Calculated properties

When L12 YAl3 (Pm-3m) is calculated with rSCAN, the density of states N(E) averaged over approximately E_F ± 0.2 eV is 0.280 states/eV per atom and the Fermi velocity averaged over the Fermi surface is 8.681 10⁵ m/s.
We ran PBEsol on PtCd4 (Ccce, orthorhombic) and found that its density of states N(E) averaged over approximately E_F ± 0.2 eV is 0.408 states/eV per atom.
When TiCoAl2 (P3m1) is calculated with PBE, the density of states N(E) averaged over approximately E_F ± 0.2 eV is 0.765 states/eV per atom, the spin polarization P close to the Fermi level is -30.46 %, the largest atomic spin magnetic moment is 0.519 μ_B, the orientationally averaged unscreened plasma frequency is 2.461 eV, the bare in-plane plasma frequency ω_p,ab is 2.447 eV and the ħω_p,c is 2.489 eV.
We ran rev-vdW-DF2 on Al2TeS (Fmmm, orthorhombic) (at 2 gigapascals) and found that its density of states N(E) averaged over approximately E_F ± 0.2 eV is 0.112 states/eV per atom.
We ran PBEsol on HfMo3N4 (C2/m, monoclinic) (+1.2% uniaxial deformation along [100]) and found that its density of states N(E) averaged over approximately E_F ± 0.2 eV is 0.391 states/eV per atom, its strain energy E_s is 2.879 meV per atom and its uniaxial stress σ (positive in tension) is 7.285 GPa.
When ZrTi2NbN4 (Cmmm, orthorhombic) is calculated with LDA (VWN), the density of states N(E) averaged over approximately E_F ± 0.2 eV is 0.416 states/eV per atom.
When BaTaS3 (P63/mmc, hexagonal) is calculated with PBEsol, the density of states N(E) averaged over approximately E_F ± 0.2 eV is 0.322 states/eV per atom.
We ran PBE on AuIn2 (Fm-3m, cubic) and found that its density of states N(E) averaged over approximately E_F ± 0.2 eV is 0.351 states/eV per atom, its Fermi velocity averaged over the Fermi surface is 11.51 10⁵ m/s, its shear modulus (VRH average) is 17.92 GPa, its E_VRH is 48.27 GPa, its elastic stiffness coefficient c11 is 74.13 GPa and its elastic stiffness coefficient c12 is 41.77 GPa.